Computed values

Tl2ReCl6 [Fm-3m], Br-on-Cl substitution, 1 in 24 by r2SCAN (remark: not the ground state) -> net spin magnetic moment per cell 12 Bohr magnetons, maximum spin magnetic moment on a single atom 2.037 Bohr magnetons
V2O5 [C2/m], 2D sheet, 2 layers by optB86b-vdW -> E_vac − E_CBM 6.89 eV [measured: V2O5 (Pmmn): electron affinity = 6.46 eV]
Ag2PO4 [Fddd], As-on-P substitution, 1 in 6 by PBEsol -> D(E) averaged from about 0.4 eV below to about 0.4 eV above EF 0.385 states/eV per atom
Zr4SnSe5Te5 [P3m1], S-on-Se substitution (site 5 of 5), 1 in 20 by TASK -> D(E) averaged from about 0.4 eV below to about 0.4 eV above EF 0.118 states/eV per atom